Calculated properties

O2Ti (#180) by r2SCAN => energy relative to the P3121 phase 0.02 meV atom⁻¹
trigonal Te (P3221) by PBE+D3 => energy relative to the P3121 phase 0.00 meV atom⁻¹